First-principles data

Within r2SCAN+rVV10, C₂₂H₁₆N₂O₁₄ in P-1, #2 is found to have a single-crystal elastic constant C24 of 3.2 GPa, a single-crystal elastic constant C25 of 0.6 GPa, a single-crystal elastic constant C26 of -7.5 GPa, a single-crystal elastic constant C34 of 13.9 GPa, a single-crystal elastic constant C35 of 4.8 GPa and a single-crystal elastic constant C36 of -4.3 GPa.
Within DFT (r2SCAN), LaAu₄Sn₆ in I-42m, #121 is found to have a number of 5s electrons per tin atom in filled states of 1.6, an occupied Sn 5s band centre relative to EF of -7.06 eV, a number of 5p electrons per tin atom in filled states of 2.6 and an occupied Sn 5p band centre relative to EF of -3.14 eV.
Na₃LaU₂Se₆ in C2/m, #12 was studied in r2SCAN+rVV10, where its conduction-band effective mass equals 0.32 mₑ.
Within r2SCAN+rVV10, La₄AuSe₃ in P2/c, #13 is found to have an average volume per atom of 28.7 Å^3/atom.
Within hybrid DFT (HSE06), Cs3Sc3NpS8 in R-3m is found to have a theoretical E_gap of 2.81 eV.
Within r2SCAN+U, AcNiRuO₆ in P312, #149 is found to have a bandgap pressure coefficient αP of 2.5 meV/GPa, a theoretical dE_g/d ln V of -0.37 eV, a theoretical direct band gap deformation potential ∂Eg,dir/∂ln V of -0.39 eV, a logarithmic volume derivative of the magnetic moment of 0.15 and a hydrostatic bulk modulus of 148 GPa.
Cs2CdZnSb2 in Ibam was studied in r2SCAN+rVV10, where its Vzz at the Cs nucleus equals 0.41 ×10²¹ V/m², its electric field gradient asymmetry η at the cesium nucleus equals 0.14, its Cs quadrupolar coupling magnitude equals 0.034 MHz, its highest Cs NQR frequency equals 0.007 MHz, its Vzz at the Cd nucleus equals -0.49 ×10²¹ V/m² and its electric field gradient asymmetry η at the cadmium nucleus equals 0.53.
Within r2SCAN+U, CaNiVO(PO₄)₂ in Pnma, #62 is found to have a bulk modulus B of 94 GPa.